Relaxed structures from a DFT study of these cases:
- AlCl3 adsorbed on a full inhibitor layer of butanethiol (bound by BuSH → C4H9S* + ½ H2; 5.9 per nm²) on bare Mo(110)
- the reaction AlCl3 → AlCl* + Cl* + Cl* at a full inhibitor layer of butanethiol (bound by BuSH → C4H9S* + ½ H2; 5.9 per nm²) on bare Mo(110)
- the reaction [C4H9S]* + AlCl3 → Cl* + [C4H9S]AlCl2 at a full inhibitor layer of butanethiol (bound by BuSH → C4H9S* + ½ H2; 5.9 per nm²) on bare Mo(110)
- the reaction AlCl3 → AlCl2* + Cl* at a full inhibitor layer of butanethiol (bound by BuSH → C4H9S* + ½ H2; 5.9 per nm²) on bare Mo(110)
- AlCl3 adsorbed on a full inhibitor layer of butanethiol (bound by BuSH → C4H9S* + ½ H2; 5.9 per nm²), less one molecule per cell, on bare Mo(110)
- the reaction [C4H9S]* + AlCl3 → Cl* + [C4H9S]AlCl2* at a full inhibitor layer of butanethiol (bound by BuSH → C4H9S* + ½ H2; 5.9 per nm²), less one molecule per cell, on bare Mo(110)
- the reaction AlCl3 → AlCl3* (between the inhibitors) at a full inhibitor layer of butanethiol (bound by BuSH → C4H9S* + ½ H2; 5.9 per nm²), less one molecule per cell, on bare Mo(110)
- the reaction AlCl3 → AlCl2* + Cl* at a full inhibitor layer of butanethiol (bound by BuSH → C4H9S* + ½ H2; 5.9 per nm²), less one molecule per cell, on bare Mo(110)

They can include metastable forms and reference structures, such as a clean host or a free molecule. Learned potentials proposed many of the starting structures, and made any amorphous part.

A slab (AlC36Cl3H81Mo88S9), relaxed in r2SCAN+rVV10 with the first 44 atoms held:
218
Lattice="12.9631 0 0 -6.1003 11.8623 0 0 0 30" pbc="T T F"
Mo 6.482 0 6
Mo 9.15 0.539 6
Mo 11.819 1.078 6
Mo 1.525 1.618 6
Mo 4.194 2.157 6
Mo 6.863 2.696 6
Mo 9.532 3.235 6
Mo -0.762 3.774 6
Mo 1.906 4.314 6
Mo 4.575 4.853 6
Mo 7.244 5.392 6
Mo -3.05 5.931 6
Mo -0.381 6.47 6
Mo 2.288 7.01 6
Mo 4.957 7.549 6
Mo 7.625 8.088 6
Mo -2.669 8.627 6
Mo 0 9.166 6
Mo 2.669 9.706 6
Mo 5.338 10.245 6
Mo -4.957 10.784 6
Mo -2.288 11.323 6
Mo 0 0 8.223
Mo 2.669 0.539 8.223
Mo 5.338 1.078 8.223
Mo 8.007 1.618 8.223
Mo 10.676 2.157 8.223
Mo 0.381 2.696 8.223
Mo 3.05 3.235 8.223
Mo 5.719 3.774 8.223
Mo 8.388 4.314 8.223
Mo -1.906 4.853 8.223
Mo 0.763 5.392 8.223
Mo 3.431 5.931 8.223
Mo 6.1 6.47 8.223
Mo 8.769 7.01 8.223
Mo -1.525 7.549 8.223
Mo 1.144 8.088 8.223
Mo 3.813 8.627 8.223
Mo 6.482 9.166 8.223
Mo -3.813 9.706 8.223
Mo -1.144 10.245 8.223
Mo 1.525 10.784 8.223
Mo 4.194 11.323 8.223
Mo 11.795 1.098 10.421
Mo 1.54 1.605 10.441
Mo 6.839 2.718 10.437
Mo 1.885 4.342 10.444
Mo -3.06 5.953 10.436
Mo 7.61 8.097 10.445
Mo -2.658 8.618 10.448
Mo 2.654 9.713 10.429
Mo 5.348 10.227 10.444
Mo -2.303 11.336 10.423
Mo 0.395 11.843 10.435
Mo 9.15 0.541 10.453
Mo 4.182 2.158 10.461
Mo 9.541 3.237 10.474
Mo -0.775 3.777 10.468
Mo 4.563 4.851 10.452
Mo 7.239 5.385 10.462
Mo -0.4 6.473 10.456
Mo 2.286 6.997 10.461
Mo 4.969 7.543 10.467
Mo 0.014 9.164 10.461
Mo -4.948 10.784 10.453
Mo 6.859 11.858 12.55
Mo 5.337 1.04 12.574
Mo 7.982 1.591 12.554
Mo 0.382 2.664 12.571
Mo 3.071 3.203 12.591
Mo 8.381 4.335 12.642
Mo -1.883 4.817 12.626
Mo 6.105 6.47 12.596
Mo 8.809 6.977 12.613
Mo 1.158 8.078 12.592
Mo 3.834 8.6 12.58
Mo -3.778 9.689 12.561
Mo -1.121 10.233 12.571
Mo 4.214 11.284 12.563
Mo 5.754 3.764 12.69
Mo 0.822 5.377 12.678
Mo 3.426 5.919 12.683
Mo -1.519 7.532 12.692
Mo 6.51 9.178 12.726
Mo 1.545 10.79 12.736
Mo 2.641 0.501 12.772
Mo 10.631 2.099 12.763
S 9.197 0.635 14.384
S 3.983 1.912 14.395
S -1.019 3.419 14.402
S 0.207 9.54 14.445
S -4.879 10.962 14.397
S 5.185 8.017 14.476
S -2.826 6.703 14.632
S 7.153 3.796 14.704
S 2.193 5.26 14.708
H 7.317 6.1 15.506
H 2.334 7.524 15.608
H -2.619 8.93 15.586
H 5.162 10.034 15.747
H 0.169 11.471 15.819
H 1.032 0.877 15.933
C 7.059 5.144 15.97
C 2.095 6.548 16.039
C -2.87 7.955 16.011
H 8.982 2.271 16.062
H 3.948 3.565 16.055
H -1.162 4.979 16.146
C 5.069 8.992 16.064
C 0.096 10.413 16.087
C -5.052 11.661 16.116
C 9.044 1.185 16.155
C 3.903 2.48 16.161
C -1.139 3.889 16.192
H 6.02 5.188 16.311
H -3.911 7.984 16.346
H 1.052 6.563 16.374
H 4.046 8.83 16.416
H -0.921 10.222 16.439
H 8.068 0.824 16.486
H 2.901 2.221 16.512
H 10.846 3.541 16.531
H 6.919 11.355 16.455
H 11.126 1.005 16.631
H 5.967 2.114 16.601
H 0.946 3.608 16.602
H 9.032 4.785 16.693
H 7.094 8.765 16.719
H 2.133 10.169 16.708
H -2.987 11.481 16.663
H 4.068 6.224 16.803
H -0.899 7.586 16.761
C 10.158 0.754 17.081
C 4.992 1.977 17.084
C -0.016 3.41 17.088
C 8.012 4.784 17.096
C -1.933 7.53 17.125
C 6.084 8.601 17.114
C 1.127 9.998 17.112
C -3.971 11.264 17.097
H -0.082 2.328 17.244
C 3.035 6.148 17.164
H 4.045 11.529 17.21
H 4.875 0.906 17.278
H 6 7.53 17.322
H 1.048 8.924 17.305
H -4.005 10.185 17.272
H 7.804 3.761 17.433
H 2.875 5.089 17.401
H -2.112 6.474 17.359
H 8.141 6.752 17.966
H 1.997 1.229 18.217
H 5.068 3.828 18.168
H 0.007 5.216 18.243
H 3.012 8.025 18.218
H -1.928 9.406 18.177
H 5.968 10.464 18.177
H 1.007 11.849 18.197
H 10.044 2.527 18.289
C 7.937 5.727 18.287
C 1.958 0.153 18.418
C 10.018 1.441 18.442
C 4.947 2.762 18.397
C -0.079 4.14 18.431
C 2.87 6.964 18.44
C -2.081 8.347 18.402
C 5.893 9.396 18.404
C 0.947 10.778 18.414
H 6.926 5.726 18.709
H 3.949 2.662 18.841
H 1.837 6.864 18.796
H -3.114 8.266 18.761
H 4.873 9.238 18.772
H -0.067 10.609 18.795
H -5.147 11.819 18.809
H 9.029 1.221 18.859
H -1.069 3.986 18.879
H 12.089 1.193 19.023
H 7.002 2.408 19.002
H 1.988 3.813 18.992
H 9.961 5.283 19.008
H 2.98 10.538 19.125
H -2.096 11.795 19.108
H 4.869 6.631 19.206
H -0.085 8.013 19.171
H 7.914 9.178 19.153
C 11.092 1.042 19.443
C 5.992 2.341 19.418
C 0.99 3.709 19.425
C 8.935 5.355 19.375
C 3.833 6.535 19.539
C -1.121 7.916 19.503
C 6.887 9.04 19.5
C 1.959 10.421 19.494
C -3.114 11.661 19.483
H 5.846 1.309 19.745
H 0.862 2.666 19.72
H 8.694 4.338 19.747
H 4.903 11.851 19.718
H 3.676 5.49 19.817
H -1.279 6.872 19.786
H 6.775 8 19.818
H 1.842 9.386 19.823
H -3.215 10.623 19.806
H 8.949 6.131 20.152
H 5.953 2.975 20.305
H 0.955 4.317 20.332
H 2.874 0.433 20.365
H 11.02 1.63 20.359
H 3.72 7.141 20.44
H -1.241 8.523 20.403
H 6.75 9.669 20.382
H 1.847 11.064 20.37
Al 8.528 4.742 21.826
Cl 8.687 2.657 21.867
Cl 6.61 5.57 21.865
Cl -2.822 5.812 22.608

A slab (AlC36Cl3H81Mo88S9), relaxed in r2SCAN+rVV10 with the first 44 atoms held:
218
Lattice="12.9631 0 0 -6.1003 11.8623 0 0 0 30" pbc="T T F"
Mo 6.482 0 6
Mo 9.15 0.539 6
Mo 11.819 1.078 6
Mo 1.525 1.618 6
Mo 4.194 2.157 6
Mo 6.863 2.696 6
Mo 9.532 3.235 6
Mo -0.762 3.774 6
Mo 1.906 4.314 6
Mo 4.575 4.853 6
Mo 7.244 5.392 6
Mo -3.05 5.931 6
Mo -0.381 6.47 6
Mo 2.288 7.01 6
Mo 4.957 7.549 6
Mo 7.625 8.088 6
Mo -2.669 8.627 6
Mo 0 9.166 6
Mo 2.669 9.706 6
Mo 5.338 10.245 6
Mo -4.957 10.784 6
Mo -2.288 11.323 6
Mo 0 0 8.223
Mo 2.669 0.539 8.223
Mo 5.338 1.078 8.223
Mo 8.007 1.618 8.223
Mo 10.676 2.157 8.223
Mo 0.381 2.696 8.223
Mo 3.05 3.235 8.223
Mo 5.719 3.774 8.223
Mo 8.388 4.314 8.223
Mo -1.906 4.853 8.223
Mo 0.763 5.392 8.223
Mo 3.431 5.931 8.223
Mo 6.1 6.47 8.223
Mo 8.769 7.01 8.223
Mo -1.525 7.549 8.223
Mo 1.144 8.088 8.223
Mo 3.813 8.627 8.223
Mo 6.482 9.166 8.223
Mo -3.813 9.706 8.223
Mo -1.144 10.245 8.223
Mo 1.525 10.784 8.223
Mo 4.194 11.323 8.223
Mo 9.149 0.543 10.447
Mo 11.796 1.099 10.423
Mo 1.545 1.606 10.444
Mo 6.838 2.717 10.432
Mo 1.887 4.347 10.445
Mo 4.557 4.858 10.45
Mo 9.899 5.941 10.44
Mo 7.613 8.094 10.449
Mo -2.655 8.62 10.441
Mo 2.653 9.715 10.425
Mo 5.351 10.224 10.439
Mo -4.951 10.786 10.449
Mo -2.304 11.333 10.426
Mo 0.391 11.846 10.435
Mo 4.18 2.162 10.466
Mo 9.551 3.245 10.496
Mo -0.764 3.767 10.463
Mo 7.241 5.378 10.453
Mo -0.415 6.465 10.477
Mo 2.285 7.001 10.462
Mo 4.966 7.543 10.467
Mo 0.015 9.17 10.459
Mo 6.856 11.859 12.54
Mo 5.332 1.04 12.577
Mo 7.969 1.595 12.558
Mo 0.375 2.678 12.567
Mo 3.085 3.207 12.602
Mo 6.108 6.47 12.601
Mo 8.768 6.982 12.591
Mo -1.519 7.529 12.624
Mo 1.154 8.087 12.597
Mo 3.836 8.611 12.576
Mo -3.765 9.683 12.563
Mo -1.122 10.234 12.587
Mo 4.213 11.28 12.561
Mo 5.759 3.774 12.675
Mo 8.358 4.323 12.654
Mo 0.831 5.394 12.673
Mo 3.428 5.921 12.702
Mo 6.511 9.183 12.739
Mo 1.554 10.797 12.723
Mo 2.619 0.495 12.768
Mo 10.62 2.095 12.752
Mo -1.904 4.848 12.75
S 9.199 0.615 14.371
S 3.927 1.85 14.398
S -1.002 3.34 14.418
S 5.179 7.944 14.447
S 0.268 9.584 14.437
S -4.91 10.887 14.363
S -2.811 6.411 14.522
S 7.136 3.681 14.694
S 2.172 5.227 14.713
H 7.305 5.928 15.648
H 2.351 7.474 15.644
H -2.196 8.484 15.575
H -0.891 7.295 15.703
C -1.965 7.448 15.837
H 5.214 9.866 15.839
H 0.263 11.492 15.845
C 6.999 4.954 16.037
H 1.012 0.653 16.058
C 9.138 1.168 16.143
H 9.162 2.255 16.056
H 3.785 3.426 16.131
H -0.854 5.012 16.066
C 2.087 6.5 16.063
C 5.114 8.808 16.1
C 0.199 10.428 16.091
C -5.034 11.426 16.137
C 3.796 2.336 16.186
C -1.027 3.941 16.172
H 5.942 5 16.317
H 1.042 6.539 16.391
H 8.148 0.885 16.506
H 2.81 2.006 16.52
H 10.914 3.788 16.527
H 4.098 8.642 16.466
H -0.807 10.224 16.468
H 6.964 11.061 16.492
H 11.214 0.842 16.551
H 5.875 2.027 16.603
H 0.997 3.44 16.634
H -2.942 11.257 16.561
H 7.153 8.478 16.685
H 2.251 10.186 16.664
H 8.92 4.55 16.87
H 4.038 6.105 16.852
C 10.246 0.65 17.03
C -3.895 10.982 17.028
C 4.909 1.843 17.088
C 0.008 3.335 17.094
C 6.147 8.354 17.107
H -3.894 9.889 17.121
C 1.255 9.992 17.081
H 4.065 11.427 17.149
H 4.83 0.763 17.244
H -0.174 2.265 17.235
C 7.873 4.49 17.189
C 2.997 6.067 17.2
C -2.404 7.115 17.249
H 1.188 8.912 17.239
H 6.022 7.285 17.301
H 7.672 3.432 17.392
H 2.796 5.016 17.436
H -2.315 6.039 17.429
H -3.463 7.369 17.373
H -0.502 7.661 18.082
H -1.688 8.947 18.116
H 4.944 3.653 18.236
H 3.035 7.947 18.247
H 6.116 10.206 18.195
H 1.142 11.803 18.226
H 2.105 0.859 18.281
H 10.303 2.411 18.26
H 0.137 5.127 18.27
H 7.858 6.346 18.276
C -1.561 7.871 18.274
C 10.192 1.329 18.4
C 4.848 2.577 18.428
C -0.021 4.055 18.443
C 6.02 9.138 18.413
C 1.079 10.726 18.409
C -4.019 11.633 18.407
C 7.688 5.287 18.472
C 2.846 6.893 18.471
H 9.196 1.183 18.836
H 6.659 5.19 18.83
H 1.805 6.841 18.815
H 5.009 9.006 18.813
H 0.063 10.547 18.777
H -5.003 11.402 18.825
H 12.247 0.904 18.933
H 3.855 2.439 18.87
H -1.021 3.963 18.883
H 6.907 2.195 19.008
H 2.019 3.619 19.016
H -1.945 11.389 18.987
H 8.056 8.79 19.075
H 3.105 10.416 19.12
H 9.695 4.876 19.223
H 4.821 6.504 19.264
C 11.25 0.827 19.371
C 5.901 2.137 19.435
C 1.013 3.542 19.434
C -2.943 11.211 19.395
C 7.039 8.745 19.475
C 2.079 10.33 19.486
C 8.658 4.821 19.555
C 3.778 6.432 19.583
H -3.019 10.149 19.636
H 4.983 11.641 19.629
H 0.835 2.494 19.686
C -1.892 7.516 19.716
H 5.744 1.105 19.753
H 6.867 7.73 19.838
H 1.927 9.297 19.806
H 8.441 3.793 19.86
H 3.585 5.391 19.854
H -1.651 6.471 19.929
H -2.954 7.664 19.932
H 11.246 1.403 20.298
H 5.881 2.764 20.328
H 6.995 9.412 20.339
H -3.023 11.769 20.33
H 0.991 4.115 20.363
H 8.549 5.541 20.395
H -1.328 8.13 20.421
H 1.987 10.969 20.367
H 3.666 7.039 20.485
Cl -1.881 3.988 21.804
Al 9.146 4.68 22.156
Cl 7.667 3.292 22.637
Cl 8.897 6.646 22.809

A slab (C36H81Mo88S9), relaxed in r2SCAN+rVV10 with the first 44 atoms held:
214
Lattice="12.9631 0 0 -6.1003 11.8623 0 0 0 27.5" pbc="T T F"
Mo 6.482 0 6
Mo 9.15 0.539 6
Mo 11.819 1.078 6
Mo 1.525 1.618 6
Mo 4.194 2.157 6
Mo 6.863 2.696 6
Mo 9.532 3.235 6
Mo -0.762 3.774 6
Mo 1.906 4.314 6
Mo 4.575 4.853 6
Mo 7.244 5.392 6
Mo -3.05 5.931 6
Mo -0.381 6.47 6
Mo 2.288 7.01 6
Mo 4.957 7.549 6
Mo 7.625 8.088 6
Mo -2.669 8.627 6
Mo 0 9.166 6
Mo 2.669 9.706 6
Mo 5.338 10.245 6
Mo -4.957 10.784 6
Mo -2.288 11.323 6
Mo 0 0 8.223
Mo 2.669 0.539 8.223
Mo 5.338 1.078 8.223
Mo 8.007 1.618 8.223
Mo 10.676 2.157 8.223
Mo 0.381 2.696 8.223
Mo 3.05 3.235 8.223
Mo 5.719 3.774 8.223
Mo 8.388 4.314 8.223
Mo -1.906 4.853 8.223
Mo 0.763 5.392 8.223
Mo 3.431 5.931 8.223
Mo 6.1 6.47 8.223
Mo 8.769 7.01 8.223
Mo -1.525 7.549 8.223
Mo 1.144 8.088 8.223
Mo 3.813 8.627 8.223
Mo 6.482 9.166 8.223
Mo -3.813 9.706 8.223
Mo -1.144 10.245 8.223
Mo 1.525 10.784 8.223
Mo 4.194 11.323 8.223
Mo 4.203 2.141 10.419
Mo 6.863 2.715 10.43
Mo 1.914 4.328 10.445
Mo 4.523 4.859 10.437
Mo -0.378 6.477 10.425
Mo 2.303 7.01 10.444
Mo 4.951 7.545 10.442
Mo -2.638 8.613 10.429
Mo 0.004 9.172 10.435
Mo 2.655 9.734 10.424
Mo -4.954 10.751 10.424
Mo -2.31 11.34 10.394
Mo 6.508 0.008 10.49
Mo 9.166 0.538 10.495
Mo 11.819 1.08 10.477
Mo 1.512 1.617 10.482
Mo 9.498 3.234 10.505
Mo -0.787 3.757 10.492
Mo 7.224 5.399 10.455
Mo -3.051 5.932 10.485
Mo 7.643 8.083 10.457
Mo 5.361 10.253 10.473
Mo 5.726 3.767 12.497
Mo 1.172 8.062 12.529
Mo -1.201 10.253 12.534
Mo 2.64 0.507 12.558
Mo 5.313 1.047 12.605
Mo 0.436 2.752 12.575
Mo -1.83 4.944 12.605
Mo 0.764 5.403 12.609
Mo 6.147 6.472 12.575
Mo 8.793 7.022 12.572
Mo 3.854 8.613 12.574
Mo 6.463 9.134 12.623
Mo -3.793 9.704 12.617
Mo 4.134 11.278 12.597
Mo 3.465 5.945 12.746
Mo -1.525 7.557 12.675
Mo 7.962 1.563 12.766
Mo 10.717 2.186 12.826
Mo 3.092 3.218 12.754
Mo 8.424 4.377 12.779
Mo 1.438 10.697 12.752
Mo 6.868 11.833 12.771
S -0.195 9.063 14.339
S 7.017 3.217 14.37
S 8.732 0.028 14.482
S -0.574 1.499 14.507
S 3.765 1.515 14.467
S 2.236 4.676 14.479
S 4.477 7.408 14.545
S 7.722 10.184 14.483
S 10.174 3.903 14.574
H -1.389 5.535 15.684
H 6.677 8.351 15.665
H 5.657 4.469 15.787
H 2.99 8.839 15.766
H -0.774 3.888 15.857
C -1.668 4.512 15.946
H -3.501 11.807 15.864
H 5.085 11.855 15.876
H 7.094 0.756 16.048
C 6.324 3.639 16.022
H 2.533 7.147 15.98
C 3.374 7.844 16.007
C 7.139 9.281 16.003
H -1.742 9.813 15.971
C 11.665 0.942 16.128
C 2.973 0.954 16.056
H 3.557 3.608 16.125
C -0.679 9.573 16.059
C 8.165 0.571 16.166
H 2.114 1.618 16.181
C 2.996 4.538 16.178
H -0.127 10.501 16.227
H 8.662 1.535 16.304
H 5.723 2.767 16.284
H 3.706 5.36 16.254
H 10.883 1.672 16.352
H 6.366 9.918 16.441
H -3.941 8.382 16.48
H 7.839 4.909 16.831
H 0.478 0.111 17.014
H -1.053 7.681 17.004
C 8.271 9.014 16.972
H 4.753 0.319 17.087
C 7.278 4.016 17.125
H 0.624 8.206 17.089
C -0.412 8.559 17.149
H 1.317 3.694 17.202
H -4.189 9.953 17.232
H 1.782 10.574 17.213
C -0.329 0.799 17.282
C 3.904 0.993 17.253
H 8.009 3.223 17.296
C 10.66 4.42 17.321
C 2.016 4.528 17.326
H 1.408 5.441 17.317
C 4.121 7.823 17.325
H 4.859 8.63 17.338
H 3.413 11.205 17.309
C 2.359 11.499 17.318
H 4.324 1.997 17.369
H 10.161 3.451 17.442
H 9.878 5.18 17.417
H 4.7 6.894 17.414
H 0.142 1.765 17.5
H 7.298 7.38 17.98
C 7.766 8.335 18.244
H -0.527 3.802 18.339
H 5.807 5.106 18.254
H -0.743 5.534 18.301
H 5.373 11.171 18.307
C 6.503 4.275 18.415
C -1.28 4.589 18.437
H 2.631 8.892 18.444
C 11.909 0.291 18.528
C 3.188 0.623 18.548
H 2.467 7.154 18.525
C 3.203 7.965 18.534
C -0.672 9.192 18.515
H -1.702 9.566 18.539
H -3.325 11.474 18.459
C 8.125 0.33 18.64
H 7.066 0.62 18.633
H 5.881 3.4 18.64
H 3.346 3.472 18.642
H -0.033 10.077 18.611
H 11.062 0.955 18.743
H 2.327 1.288 18.677
H 8.688 1.27 18.688
C 2.761 4.397 18.655
H 3.493 5.207 18.729
H 6.972 8.948 18.688
H -3.291 7.502 18.845
C -4.094 8.113 19.267
H 8.045 5.436 19.393
C 7.406 4.575 19.6
H -3.652 9.062 19.582
H -5.44 11.35 19.588
H 4.928 0.012 19.694
H -1.089 7.388 19.652
H 0.598 7.899 19.705
C -0.433 8.26 19.694
C 12.796 0.18 19.759
C 4.087 0.705 19.774
H 8.059 3.726 19.816
C -1.887 4.533 19.83
H 4.498 1.712 19.893
H 1.169 3.568 19.877
C 1.862 4.413 19.882
H 1.263 5.327 19.923
C 3.967 7.958 19.85
H 4.678 8.788 19.893
H 1.731 10.446 19.907
H 3.38 11.064 19.902
C 2.328 11.36 19.878
H 0.263 1.149 20.026
H 10.566 3.579 19.995
H -2.623 5.326 19.978
H 4.541 7.033 19.966
H 8.498 7.61 20.163
H 6.831 4.794 20.502
H -1.122 4.639 20.602
H -0.62 8.767 20.644
H 6.131 11.681 20.621
H 3.539 0.461 20.686
H 3.298 8.047 20.708
H 8.218 0.059 20.791
H 2.45 4.355 20.8

A slab (AlC36Cl3H81Mo88S9), relaxed in r2SCAN+rVV10 with the first 44 atoms held:
218
Lattice="12.9631 0 0 -6.1003 11.8623 0 0 0 30" pbc="T T F"
Mo 6.482 0 6
Mo 9.15 0.539 6
Mo 11.819 1.078 6
Mo 1.525 1.618 6
Mo 4.194 2.157 6
Mo 6.863 2.696 6
Mo 9.532 3.235 6
Mo -0.762 3.774 6
Mo 1.906 4.314 6
Mo 4.575 4.853 6
Mo 7.244 5.392 6
Mo -3.05 5.931 6
Mo -0.381 6.47 6
Mo 2.288 7.01 6
Mo 4.957 7.549 6
Mo 7.625 8.088 6
Mo -2.669 8.627 6
Mo 0 9.166 6
Mo 2.669 9.706 6
Mo 5.338 10.245 6
Mo -4.957 10.784 6
Mo -2.288 11.323 6
Mo 0 0 8.223
Mo 2.669 0.539 8.223
Mo 5.338 1.078 8.223
Mo 8.007 1.618 8.223
Mo 10.676 2.157 8.223
Mo 0.381 2.696 8.223
Mo 3.05 3.235 8.223
Mo 5.719 3.774 8.223
Mo 8.388 4.314 8.223
Mo -1.906 4.853 8.223
Mo 0.763 5.392 8.223
Mo 3.431 5.931 8.223
Mo 6.1 6.47 8.223
Mo 8.769 7.01 8.223
Mo -1.525 7.549 8.223
Mo 1.144 8.088 8.223
Mo 3.813 8.627 8.223
Mo 6.482 9.166 8.223
Mo -3.813 9.706 8.223
Mo -1.144 10.245 8.223
Mo 1.525 10.784 8.223
Mo 4.194 11.323 8.223
Mo 4.208 2.13 10.415
Mo 6.841 2.712 10.396
Mo 1.919 4.326 10.436
Mo 4.516 4.85 10.443
Mo 7.226 5.39 10.432
Mo 9.899 5.936 10.438
Mo -0.381 6.479 10.443
Mo 4.946 7.55 10.424
Mo -2.663 8.606 10.439
Mo 2.639 9.728 10.414
Mo -4.958 10.747 10.43
Mo -2.293 11.309 10.413
Mo 9.175 0.574 10.468
Mo 11.832 1.108 10.485
Mo 1.527 1.622 10.484
Mo 9.516 3.25 10.47
Mo -0.784 3.759 10.498
Mo 2.266 6.994 10.488
Mo 7.622 8.09 10.458
Mo 0.01 9.167 10.504
Mo 5.371 10.242 10.468
Mo 0.408 11.85 10.462
Mo 5.345 1.056 12.544
Mo 6.075 6.432 12.511
Mo 4.227 11.275 12.524
Mo 2.639 0.467 12.572
Mo 7.955 1.68 12.629
Mo 0.455 2.788 12.556
Mo 5.738 3.769 12.578
Mo 8.353 4.308 12.607
Mo -1.956 4.806 12.64
Mo 8.736 7.017 12.607
Mo 3.753 8.629 12.556
Mo -3.772 9.699 12.617
Mo -1.191 10.193 12.608
Mo 3.214 3.16 12.732
Mo 0.695 5.419 12.68
Mo 3.444 5.955 12.696
Mo -1.58 7.442 12.666
Mo 1.16 8.206 12.745
Mo 6.398 9.109 12.72
Mo 1.617 10.912 12.743
Mo -6.029 11.799 12.77
Mo 10.664 2.127 12.975
S 9.096 0.462 14.385
S 3.812 1.499 14.382
S 2.246 4.599 14.391
S 4.885 7.636 14.39
S 0.311 9.859 14.436
S -0.468 1.52 14.461
S -5.221 10.215 14.471
S 6.988 3.298 14.561
Cl 0.132 6.868 14.605
Al -2.741 6.381 14.83
S 10.381 3.995 14.939
Cl 8.054 6.783 15.072
H 5.5 11.748 15.891
H 7.423 0.837 16.015
H 6.386 5.097 16.026
H 2.682 6.311 15.975
C 8.509 0.801 16.124
C 11.937 0.898 16.114
C 3.39 1.781 16.145
H 3.812 4.956 16.117
C 2.754 5.227 16.061
H 3.298 8.254 16.058
C 4.39 8.282 16.083
H 7.001 8.707 16.109
H 4.687 9.333 16.055
H 2.303 1.709 16.19
H -0.597 3.264 16.17
C 6.99 4.204 16.196
C 7.39 9.711 16.223
H 11.058 1.496 16.339
H 8.854 1.82 16.319
H 3.678 2.815 16.334
H 8.026 4.51 16.343
H -1.123 9.814 16.287
C -0.037 9.934 16.262
C -1.368 4.005 16.356
H -0.882 4.977 16.357
H 6.59 10.351 16.587
H 0.203 10.954 16.566
H -3.532 9.219 16.686
H 0.353 7.903 16.846
Cl -2.214 7.03 16.878
H -2.272 11.677 16.898
H 0.844 0.339 17.013
H 5.162 0.952 17.01
H 2.465 10.695 16.972
C 4.076 0.856 17.122
H 1.794 3.651 17.193
H 6.044 7.487 17.22
C 0.605 8.91 17.178
H 1.695 8.987 17.169
C -4.39 9.69 17.171
H 3.928 11.606 17.231
C 2.842 11.693 17.198
C -0.032 0.943 17.255
H 5.424 3.253 17.34
C 1.968 4.728 17.262
H 0.984 5.205 17.281
H 4.598 6.523 17.298
C 4.956 7.553 17.282
H 0.328 1.965 17.406
C 6.498 3.451 17.414
H 6.991 2.481 17.509
H -4.089 10.704 17.452
C 10.817 3.798 17.644
H 10.375 2.795 17.67
H 9.975 4.498 17.656
H 8 7.861 18.119
C 8.179 8.898 18.42
H 5.814 11.286 18.388
H 7.338 0.335 18.538
C 12.276 0.446 18.545
C 3.662 1.212 18.545
H 3.749 4.656 18.459
C 2.727 5.047 18.549
H -1.023 9.129 18.535
H 4.916 9.29 18.544
C 8.433 0.294 18.564
H 2.582 1.07 18.641
H 6.291 5.258 18.567
H 2.827 6.133 18.636
H 3.462 8.332 18.613
C 4.554 8.256 18.576
C 0.068 9.099 18.595
H 11.385 1.052 18.738
H 8.765 1.326 18.736
H 3.835 2.282 18.706
C 6.784 4.285 18.666
H 7.859 4.497 18.703
H 7.224 9.286 18.794
H -0.437 3.376 18.892
C -1.318 4.025 18.9
H -0.946 5.054 18.883
H 0.378 10.071 18.99
H 0.168 7.016 19.14
H -2.829 8.452 19.232
C 0.483 7.983 19.54
C -3.764 8.915 19.547
H -1.828 11.203 19.451
C 4.388 0.413 19.615
H 5.458 0.633 19.606
H 2.495 10.239 19.572
H -5.022 11.677 19.64
H 1.568 7.947 19.677
C 2.787 11.279 19.723
C 0.214 0.469 19.77
H 1.956 3.416 19.752
C 2.089 4.499 19.817
H 6.154 7.497 19.833
C 5.064 7.572 19.838
H 3.873 11.301 19.833
H 4.667 6.558 19.928
H -3.548 9.933 19.88
H 0.583 1.478 19.974
H 5.277 3.424 19.978
C 6.353 3.615 19.963
H 1.111 4.946 19.998
H 6.859 2.654 20.095
H 10.459 2.765 20.215
C 10.841 3.79 20.172
H 9.982 4.464 20.217
H -4.133 8.359 20.412
H 0.03 8.103 20.526
H 4.012 0.647 20.614
H 12.637 0.13 20.656
H 2.717 4.705 20.687
H 4.77 8.126 20.732
H 2.349 11.614 20.666
H 6.591 4.238 20.828
H -1.519 3.957 21.067
